DFT results

Calculations on C on O's site next to Sc on Hf's site in monoclinic HfO2 (P21/c) (charge +1, spin 1, on the O site with 3 Hf at a mean 2.08 Å, about C1 symmetry, nucleus: O with 3 Hf at 2.05 to 2.12 Å, 2.74 Å from the atom with the most spin) with DFT-HSE06 (remark: the ground state is unsure; the sign means little, as η is near 1) yield an eQV_zz/h at the ¹⁷O nucleus of 0.71 MHz and an asymmetry parameter η of 0.95.